bare Mo(110) surface relative to amorphous HfO2 with 6.7 OH nm⁻², initial uptake of MoO2Cl2 after the inhibitor butanal (100 Pa; a full layer wherever it stays), 10 Pa precursor partial pressure by transition-state theory on rev-vdW-DF2//r²SCAN+rVV10 (no better than guessing on published processes) (remark: this method missed its lab check on sticking probabilities; first steps on ideal surfaces, not a film's selectivity; one patch of a glass that a learned potential made; the limits are for a further step that takes 1 s or no time; this approach missed its lab check on selectivity; uptake on HfO2 is rough; uptake on Mo(110) is rough) -> lower bound on the orders of magnitude by which uptake is faster on Mo(110) than on HfO2 at 550 °C -11.5, upper estimate of log10 of the uptake rate on Mo(110) relative to HfO2 at 550 °C -9.9